- trigonal CsAgHfF6 (P312), +4.5% shear strain between [1-100] and [11-20]: DFT-PBEsol (remark: without LO-TO splitting) highest phonon wavenumber at q = 0 (without LO–TO splitting) 566 cm^-1
- cubic TiC, +0.5% uniaxial strain along [110]: DFT-PBEsol (remark: without LO-TO splitting) highest phonon wavenumber at q = 0 (without LO–TO splitting) 543 cm^-1
- triclinic ScAsS2 (P1): DFT-PBEsol (remark: without LO-TO splitting) highest phonon wavenumber at q = 0 (without LO–TO splitting) 366 cm^-1
- tetragonal RuPt (P4/mmm), +4.5% shear strain between [100] and [001]: DFT (r2SCAN) (remark: without LO-TO splitting) highest phonon wavenumber at q = 0 (without LO–TO splitting) 217 cm^-1
- monoclinic CaCdAl8O14 (C2), +1.5% uniaxial strain along [010], other dimensions held: DFT (r2SCAN) (remark: without LO-TO splitting) highest phonon wavenumber at q = 0 (without LO–TO splitting) 915 cm^-1
- monoclinic In2AlBi3 (Cm): DFT-PBEsol (remark: without LO-TO splitting) highest phonon wavenumber at q = 0 (without LO–TO splitting) 184 cm^-1
- tetragonal MoCo3 (I4/mmm): SevenNet-0 (machine-learned potential) (remark: without LO-TO splitting) highest phonon wavenumber at q = 0 (without LO–TO splitting) 224 cm^-1
- rhombohedral Mg7HgO8 (R-3m): DFT-PBEsol (remark: without LO-TO splitting) highest phonon wavenumber at q = 0 (without LO–TO splitting) 664 cm^-1